Simulation summary

compound, symmetry, system, method, remark, result
Cd3CSe, Pmmm, -, RPBE, -, density of states within about 0.2 eV of the Fermi level 0.146 states/eV per atom
FeNiZnSn, P4mm, -, rSCAN, -, density of states within about 0.2 eV of the Fermi level 0.528 states/eV per atom; mean Fermi velocity 3.572 10⁵ m/s; spin polarisation near the Fermi level -42.71 %; largest spin moment on one atom 2.843 μB
Cd5Sn, R32, -, LAK, -, density of states within about 0.2 eV of the Fermi level 0.372 states/eV per atom
ordered Sn₀.₅Si₁.₅GeC, "Pmm2, No. 25", under uniaxial strain of -1.5% in the [010] direction, TPSS, -, density of states within about 0.2 eV of the Fermi level 0.231 states/eV per atom
Pb₂Cr₂Te₅, "P3̄m1, No. 164", -, LDA, -, density of states within about 0.2 eV of the Fermi level 0.332 states/eV per atom; spin polarisation near the Fermi level 62.93 %; largest spin moment on one atom 3.126 μB
RhCo, R-3m, +1.2% biaxial strain in the (11-20) plane, LAK, -, density of states within about 0.2 eV of the Fermi level 0.839 states/eV per atom; mean Fermi velocity 4.792 10⁵ m/s; spin polarisation near the Fermi level -57.71 %; largest spin moment on one atom 2.206 μB
NiAs (nickel arsenide), "Fm3̄m, No. 225", -, PBEsol, -, density of states within about 0.2 eV of the Fermi level 0.647 states/eV per atom
MoIr, "R3̄m, No. 166", ε_biax = +3% in the (0001) plane, r2SCAN, -, "density of states within about 0.2 eV of the Fermi level 0.793 states/eV per atom; mean Fermi velocity 6.331 10⁵ m/s; energy relative to the unstrained cell 51.75 meV/atom; mean in-plane stress, positive in tension 17.68 GPa"
NiCuAl₄, "P4/mmm, No. 123", using the PtCuAl₄ cell parameters, PBEsol, -, density of states within about 0.2 eV of the Fermi level 0.356 states/eV per atom
CoPtCu₂, "Cmmm, No. 65", -, r2SCAN, -, density of states within about 0.2 eV of the Fermi level 0.639 states/eV per atom; mean Fermi velocity 3.976 10⁵ m/s; spin polarisation near the Fermi level -55.45 %; largest spin moment on one atom 2.113 μB
InSe (indium monoselenide), "P6₃mc, No. 186", -, PBEsol, -, density of states within about 0.2 eV of the Fermi level 0.400 states/eV per atom; energy relative to the I4/mcm structure 136.4 meV/atom
Ba₂NbSnO₆, "P4/mmm, No. 123", ε_biax = +0.8% in the (110) plane, revTPSS, doubtful, density of states within about 0.2 eV of the Fermi level 0.127 states/eV per atom
Cd₃B₂Ge₃C₂, "P6̄m2, No. 187", at 4.5 gigapascals, SCAN, -, density of states within about 0.2 eV of the Fermi level 0.307 states/eV per atom
MoReTe4, P-6m2, at 8 GPa, optB88-vdW, -, density of states within about 0.2 eV of the Fermi level 0.583 states/eV per atom
Ta₂CrB₂, "P4/mbm, No. 127", -, PBE, -, density of states within about 0.2 eV of the Fermi level 0.301 states/eV per atom
Cr₂HF, "P4̄m2, No. 115", at 6 gigapascals, PBE, not the ground state, density of states within about 0.2 eV of the Fermi level 1.075 states/eV per atom; spin polarisation near the Fermi level 60.36 %; largest spin moment on one atom 1.781 μB